substitutional chlorine impurity (Cl_O) in amorphous In-Ga-Zn-O of composition In:Ga:Zn = 2:1:1, at an O site originally bonded to Ga at 1.83 Å, Ga at 1.84 Å, Zn at 2.03 Å by HISS (remark: a learned potential made the glass; not checked against measurements; one site in one model) -> energy of reaction of ½Cl2 with the oxygen vacancy of charge 0 to give a filled site of charge +1 (Fermi level at the bottom of the conduction band, negative if energetically favourable) -1.69 eV, energy of reaction of ½Cl2 with the oxygen vacancy of charge +2 to give a filled site of charge +1 (Fermi level at the bottom of the conduction band, negative if energetically favourable) -1.54 eV
F_O in amorphous In-Ga oxide (In:Ga = 1:2), at an O site originally bonded to Ga at 1.94 Å, Ga at 1.97 Å, In at 2.19 Å by HISS (remark: a learned potential made the glass; not checked against measurements; one site in one model) -> energy of reaction of ½F2 with the oxygen vacancy of charge +2 to give a filled site of charge +1 (Fermi level at the bottom of the conduction band, negative if energetically favourable) -4.42 eV